Simulation summary

At the r²SCAN level, Sc3Ni2Ag [P4/mmm] shows a width of hyperbolic range of 0.00 eV and a mean interband ε2 from 800 to 2500 nm of 18.
According to r2SCAN + SOC, LaAg2BiO2S2 [P4mm] has a r2SCAN gap with the coupling of 0.86 eV.
At the r²SCAN level, AlLuO3 [#74] shows a quadrupole coupling size (Al) of 2.20 MHz and a highest NQR line (Al) of 0.609 MHz.
At the r²SCAN level, NiIr2Pt [I-4m2] shows a states at the Fermi level of 0.79 per eV per atom.
At the r2SCAN+U level, Fr2CoO3 [Cmcm] shows an electron density of states mass of 18 m_e, an effective density of conduction states at 300 K of 1.9e+21 per cm³, a distance to the next conduction band of its spin of 0.00 eV, a hole mass of 11 m_e, a hole density of states mass of 9.9 m_e and an effective density of valence states at 300 K of 7.8e+20 per cm³.
At the r²SCAN level, CuO3Ta [#148] (remark: elastically unstable) shows an elastic constant (C11) of 236 GPa, an elastic constant (C12) of 140 GPa, an elastic constant (C13) of 45.0 GPa, an elastic constant (C33) of 105 GPa, an elastic constant (C44) of -7.3 GPa and an elastic constant (C14) of 8.3 GPa.
At the r²SCAN level, Y2ScRhAl3Si2 [Amm2] shows a unscreened plasma energy of free electrons of 2.75 eV, a least unscreened plasma energy over polarisations of 2.62 eV, a lowest plasmon of 15.59 eV, a sunlight absorbed by an opaque piece of 51 %, a daylight through a 10 nm film of 23 % and a width of hyperbolic range of 0.00 eV.
At the r²SCAN level, CCa2F2O3 [#60] shows a hole mass (along b) of 38 m_e and a hole mass (along c) of 39 m_e.
At the r²SCAN level, PtAgSb [F-43m] shows an electrons per atom (filled shells, Pt 5d) of 9.1, a band centre from the Fermi level (filled shells, Pt 5d) of -3.45 eV, an electrons per atom (filled shells, Ag 4d) of 9.8, a band centre from the Fermi level (filled shells, Ag 4d) of -4.58 eV, an electrons per atom (filled shells, Sb 5s) of 1.7 and a band centre from the Fermi level (filled shells, Sb 5s) of -9.79 eV.
At the r2SCAN+U+rVV10 level, MnO8Re2 [#12] shows an electron mass within layers of 2.2 m_e, an electron density of states mass of 3.4 m_e, an effective density of conduction states at 300 K of 1.6e+20 per cm³, a distance to the next conduction band of its spin of 0.04 eV, a hole mass of 4.9 m_e and a hole mass within layers of 3.6 m_e.
At the r2SCAN+rVV10 level, As3La6PS2 [#12] shows a bulk modulus of 78 GPa.
At the r²SCAN level, Al3Ni5 [#55] shows a mean Bader charge (Ni) of -1.17 e and a mean Bader charge (Al) of 1.95 e.